compound & space group & case & functional & remark & result \\
\hline
Zr2AuAg & Cmmm & - & PET-OMat-S (machine-learned potential) & without LO-TO splitting & highest-frequency Γ mode without LO–TO splitting 197 cm-1 \\
rhombohedral CaCd2ZnSe4 & R3m, #160 & - & HSE06 & - & calculated electronic band gap 1.77 eV \\
trigonal NbPt3S8 & P-3m1, #164 & - & rVV10 & without LO-TO splitting & highest-frequency Γ mode without LO–TO splitting 328 cm-1 \\
rhombohedral Hf2PtNiGe2 & R3m, #160 & in the Ti2PtNiGe2 lattice & HSE06 & - & calculated direct gap E_g,dir 1.845 eV \\
trigonal Zn6S3Se2Te & P3m1, #156 & - & r2SCAN & - & cell volume per atom 22.1 A^3/atom \\
Ba4As9P3 & P1 & - & HSE06 & - & calculated electronic band gap 1.67 eV \\
hexagonal V4GePN2 & P-6m2, #187 & - & PBEsol & - & cell volume per atom 11.0 A^3/atom \\
rhombohedral Pb2Zn2SSe3 & R3m, #160 & - & r2SCAN+rVV10 & - & average electron effective mass 0.68 m₀ \\
trigonal RbKLiRhH6 & P3m1, #156 & - & HSE06 & - & calculated direct gap E_g,dir 4.585 eV \\
BiSb3 & R-3m & - & optB86b-vdW & - & cell volume per atom 32.5 A^3/atom \\
monoclinic Ba2La2O5 & C2/m, #12 & - & r2SCAN & - & heat of formation -3.26 eV per atom \\
orthorhombic NiB & Pnma, #62 & - & PBEsol & without LO-TO splitting & highest-frequency Γ mode without LO–TO splitting 789 cm-1 \\